* clean α-Al₂O₃(0001), C atom (bonded to 2 C and 2 Co) of intact adsorbed dicobalt hexacarbonyl tert-butylacetylene, adsorbed at an areal density of 0.73/nm²: PBEsol ΔSCF on r2SCAN+rVV10 geometries (remark: its lab check passed, but had no case like this; a bond of the surface opens) C 1s core-level binding energy (CLBE, from the surface's pre-adsorption vacuum level, aligned to one measured peak) 290.33 eV
* GaN(112̄0), otherwise clean, reaction N2H4(g) + Cl* → N2H3* + HCl(g) (exchange with a surface group; the molecule's H atom bonds to the surface group's Cl atom, and the rest of the molecule stays on the surface) at a surface Ga atom, H* on a neighboring N, 1.14 nm² periodic cell: r2SCAN+rVV10 vibrational zero-point contribution to the adsorption energy ΔE_ads in the pre-reaction complex 0.10 eV, ZPE contribution to ΔE_rxn (separated products relative to separated reactants) -0.14 eV
* hydroxylated α-cristobalite SiO₂(101) (single silanols, 4.9 OH/nm²), band of the O-H stretch of OH bonded to Si (one mode per cell) at the reacting site before the step O-SiMe3* + ZnEt2 → O-ZnEt* + SiMe3Et (earlier: SiMe3(NMe2) binds at O-H and loses NMe2 as HNMe2), in-plane cell area of 1.6 nm²: r2SCAN+rVV10 (remark: not checked against measurements) infrared intensity per cell for polarization perpendicular to the surface 31 km/mol
* perovskite LaLuO3, (111) film at -2% biaxial strain, space group P21/c: r2SCAN+rVV10 (remark: not checked against measurements) avg. bond distance for La 2.477 Å, minimum La bond distance d_min 2.349 Å, ECN of La 5.9, greatest distance of any La atom from its ideal site 0.31 Å, avg. bond distance for Lu 2.175 Å, minimum Lu bond distance d_min 2.167 Å